Simulation summary

Crystal, System, Method, Remark, Activation barrier relative to the adsorbed reactants [eV], TS energy relative to isolated reactants [eV], Reverse activation barrier with respect to the adsorbed final state [eV]
α-quartz SiO2(0001) with 9.7 geminal silanols per nm², "etch step (*O)SiF3 + CH3F(g) → *OCH3 + SiF4(g) (CH3F breaking the last Si-O back bond; once the site has reacted with 1 HF), 1.44 nm² cell", HSE06-D3(BJ)//r²SCAN+rVV10, r2SCAN+rVV10 missed its lab check on barriers; other bonds change too, 4.34, 3.99, 3.89